With r2SCAN+rVV10, we obtain for a shorted capacitor of polar (Pca21) Hf0.5Zr0.5O2 (001) between W(110) electrodes (8 cation planes thick, ordered alloy, bcc W strained to fit the film, abrupt single-domain model, polarization counted from cubic fluorite, with Ti in place of the metal of the electrode's first plane at its top interface, polarized toward the top interface) (remark: not checked against measurements; a band edge is near the Fermi level in r2SCAN+rVV10, so carriers may spill into the film; electrons in the film probably pin an interface's barrier) a ΔSBH_n (top interface, relative to unmodified) of -1.77 eV.
With r2SCAN+rVV10, we obtain for a shorted capacitor of wurtzite Al0.67Sc0.33N (0001) between Mo(110) electrodes (8 cation planes thick, ordered alloy with zigzag chains of the rarer cation, bcc Mo strained to fit the film, abrupt single-domain model, with Pt in place of the metal of the electrode's first plane at its top interface, polarized toward the top interface) (remark: not checked against measurements; an electrode reconstructed) a ΔSBH_n (top interface, relative to unmodified) of 0.18 eV.
Calculations on a parallel-plate capacitor of wurtzite-type Al0.67Sc0.33N(0001) with both Pt(111) plates grounded (8 cation planes thick, ordered alloy (minority cations in zigzag chains), epitaxially strained fcc Pt, ideally abrupt interfaces, single polar domain, Nb as the top electrode's first atomic plane, P up, toward the top interface) with TASK on r2SCAN+rVV10 geometries (remark: not checked against measurements; an electrode reconstructed) yield a ΔSBH_n (top interface, relative to unmodified) of -0.68 eV.